transition-state theory on r2SCAN+rVV10 run on a-SiO2 with 4.1 F/nm², ligand transfer F* + BBr3 → Br* + BFBr2, which hands Br to a top Si atom (originally bonded to 3 O and 1 F), A = 1.45 nm² per surface cell (remark: this method missed its lab check on barriers; one patch of a glass that a learned potential made; the surface is metastable, as it has a lower form) finished: log10 of the rate of crossing the barrier in s⁻¹ (from the gas at 1 Torr, per free site, 150 °C) = -13.0, log10 of the rate of crossing the barrier in s⁻¹ (from the gas at 1 Torr, per free site, 250 °C) = -10.5, log10 of the rate of crossing the barrier in s⁻¹ (from the gas at 1 Torr, per free site, 350 °C) = -8.7, log10 of the rate constant of crossing the barrier in s⁻¹ (from the adsorbed state, 150 °C) = -6.8, log10 of the rate constant of crossing the barrier in s⁻¹ (from the adsorbed state, 250 °C) = -3.3, log10 of the rate constant of crossing the barrier in s⁻¹ (from the adsorbed state, 350 °C) = -0.8